First-principles data

crystal & symmetry & system & theory & remark & result \\
\hline
ordered BiOCl$_{0.5}$Br$_{0.5}$ & - & two-dimensional structure, -2% in-plane biaxial strain & hybrid DFT (HSE06) & - & valence band maximum below the vacuum level 7.8 eV \\
Ba2Sr2Ca3 & P-1 & (001) surface, 17.4 Å film & SOGGA & - & vacuum work function 2.6 eV \\
barium palladium germanide BaPd$_{2}$Ge & R$\bar{3}$m, #166 & (11$\bar{2}$0) face, 13.1 Å thick layer & DFT (r2SCAN) & - & DOS within ~0.2 eV of E$_{F}$ 0.534 states/eV per atom \\
Zr-Pt-In compound Zr$_{4}$PtIn$_{3}$ & P4/mmm, #123 & - & DFT-PBEsol & - & DOS within ~0.4 eV of E$_{F}$ 0.736 states/eV per atom \\
Sc$_{10}$Ge$_{3}$Te$_{3}$ & P$\bar{6}$2m, #189 & $\mathrm{Ge_{Te}}^{0}$ defect, 32-site supercell & AM05 & - & DOS within ~0.4 eV of E$_{F}$ 0.823 states/eV per atom \\
tavorite LiNiSO$_{4}$F & - & $\mathrm{Mn_{Li}}$ defect, 1/4 substitution & hybrid DFT (HSE06) & doubtful: the run may have ended in a false, metastable or unconverged electronic or spin state & theoretical width of the largest electronic gap close to E$_{F}$ 2.180 eV; theoretical energy gap between occupied and unoccupied states 2.180 eV; net spin magnetisation per cell 6 μ_B; largest local magnetic moment (spin contribution) 4.623 μ_B \\
MgZn$_{5}$STe$_{3}$Se$_{2}$ & Pm, #6 & - & DFT (r2SCAN) & - & atomic volume 26 Å³ per atom \\
chromium silver sulfide CrAg$_{3}$S$_{4}$ & I$\bar{4}$2m, #121 & $\mathrm{Vac_{Cr}}^{0}$ defect, 32-atom supercell, elemental reference states & DFT (r2SCAN) & - & E$_{f}$ 5.3 eV \\
Sc-Fe-Co-Ag compound Sc$_{6}$FeCoAg$_{4}$ & Amm2, #38 & - & SevenNet-0 (machine-learned potential) & - & bulk modulus B 73 GPa \\
hafnium molybdenum silicide Hf$_{2}$Mo$_{3}$Si$_{4}$ & P2$_{1}$/c, #14 & - & DFT (r2SCAN) & - & closest atom–atom distance 2.456 Å \\
NbCoSi & P4/nmm & (001) surface, 6.2 Å film & DFT (r2SCAN) & - & E$_{surf}$ 2.5 J m⁻² \\
Mg-Pt-Pd-Zn compound Mg$_{3}$PtPd$_{2}$Zn$_{3}$ & P$\bar{6}$2m, #189 & $\mathrm{Sn_{Zn}}$ defect, 1/9 substitution & hybrid DFT (HSE06) & - & energy of substitution -0.1 eV \\
Ag-Cu-In compound Ag$_{3}$CuIn$_{3}$ & P6$_{3}$/mmc, #194 & (10$\bar{1}$1) face, 7.6 Å thick layer & DFT (r2SCAN) & - & mean nearest-neighbour (NN) spacing 2.687 Å; vertical distance between the film's topmost and bottommost nuclei 6.797 Å; closest atom–atom distance 2.628 Å \\
ordered In$_{0.2}$Al$_{0.8}$P$_{0.8}$As$_{0.2}$ & Imm2, #44 & - & DFT (r2SCAN) & - & formation energy per atom -0.6 eV per atom \\
cobalt hafnium silicide Co$_{2}$HfSi$_{2}$ & I4/mmm, #139 & $\mathrm{Al_{Si}}$ defect, 1/10 substitution & DFT (r2SCAN) & - & energy of substitution 1.1 eV \\
NiZnAl4 & I41/amd & (110) surface, 6.1 Å film & DFT (r2SCAN) & - & mean nearest-neighbour (NN) spacing 2.419 Å; vertical distance between the film's topmost and bottommost nuclei 4.531 Å; closest atom–atom distance 2.374 Å \\